DFT results

Calculations on the (100) face of ZnSrSb$_2$ (space group I4/mmm) (8.7 Å slab) with HISS yield an E$_{vac}$ − E$_{CBM}$ of 3.70 eV.

With r2SCAN+D3(BJ), we obtain for a Cl substitutional on Br (Cl$_{Br}$) in Cu$_2$Ca$_3$O$_4$Br$_2$ (space group I4/mmm) (doped with 25% chlorine) a D(E) averaged from about 0.4 eV below to about 0.4 eV above E$_F$ of 0.144 states/eV per atom.

Calculations on the (001) face of Pd$_3$AsSe (space group C2/m) (6.4 Å slab) with DFT-PBEsol yield an E$_{surf}$ of 0.33 J/m2.

Calculations on the (11-20) face of Bi$_2$AcLi$_2$K (space group P-3m1) (7.3 Å slab) with DFT-HSE06 yield an E$_{surf}$ of 0.61 J/m2.